| formula | space group | theory | elastic constant C13 [GPa] | elastic constant C33 [GPa] | elastic constant C44 [GPa] | Poisson's ratio (Hill average) | longitudinal speed of sound in a polycrystal [km/s] | transverse speed of sound in a polycrystal [km/s] |
|---|---|---|---|---|---|---|---|---|
| MgHgSn2P4 | I-4 | r2SCAN | 51.73 | 89.67 | 42.30 | 0.293 | 4.684 | 2.532 |
| ScIn3C3 | P63/mmc | PBEsol | 59.47 | 181.0 | 72.04 | 0.254 | 5.793 | 3.329 |
| MgZn3SeTe3 | No. 156 | PBEsol | 29.50 | 94.80 | 14.41 | 0.325 | 3.796 | 1.934 |
| BaGa2HfO6 | No. 148 | PBEsol | 48.07 | 163.0 | 25.97 | 0.311 | 5.256 | 2.754 |